[PET-OMAD-S (machine-learned potential)] monoclinic ordered TiSi₀.₅Ge₀.₅ (space group P2/m, monoclinic), Sb(Ge), 1 in every 6, with +1.5% equibiaxial strain parallel to (001) in the ordered crystal's frame: substitution energy = 0.59 eV
[PET-MAD-S 1.6 (machine-learned potential)] orthorhombic ordered Sn₀.₇₅Ge₀.₂₅O₂ (space group Pmmm, orthorhombic), Bi(Sn) (site 1 of 3), 1-in-6 replacement: substitution energy = 3.32 eV
[PBE] cubic Mo₆IrPt (space group Pm3̄, cubic), Ni(Pt), 1-in-4 replacement: substitution energy = 0.45 eV
[SevenNet-l3i5 (machine-learned potential)] monoclinic Ag₅CuSn₂ (space group Pm, monoclinic), Li(Ag) (site 1 of 5), 1-in-20 replacement: substitution energy = -0.84 eV
[PW91] orthorhombic Na₄Au₂CSe (space group Amm2, orthorhombic), P(Se), 1-in-4 replacement (remark: doubtful: it includes the strain energy of another functional's geometry): substitution energy = 1.40 eV
[PET-OMat-S (machine-learned potential)] SnGe2SeTe2 (space group Cm), P substituting for Te (site 1 of 2), 1 in 8: substitution energy = 0.61 eV
[r2SCAN] rhombohedral ordered Sc₀.₅In₀.₅N (space group R3̄m, rhombohedral), Zr(In), +1.6% biaxial strain in the (0001) plane (cubic {111}), 1 in 7 substituted: substitution energy = -3.32 eV
[SevenNet-l3i5 (machine-learned potential)] trigonal HfSiC₂ (space group P3m1, trigonal), La(Hf) (site 3 of 3), 1-in-12 replacement: substitution energy = 2.21 eV
[PET-OMat-S (machine-learned potential)] monoclinic ordered Zr₀.₂Ti₀.₈N (space group C2/m, monoclinic), Pb(Ti) (site 2 of 2), 1-in-12 replacement: substitution energy = 8.06 eV
[PBEsol] tetragonal ScSi₂TaO₈ (space group I4̄m2, tetragonal), Ge(Si) (site 1 of 2), 1-in-6 replacement: substitution energy = 3.75 eV
[PBEsol] SrSnF4 (space group R-3m), H substituting for F (next to 3 Sn and 1 Sr), 1 in 16: substitution energy = 4.43 eV
[PET-OMat-S (machine-learned potential)] tetragonal W₂B (space group I4/mcm, tetragonal), Ti(W), -2% biaxial strain in the (001) plane, 1/16 doping: substitution energy = -1.06 eV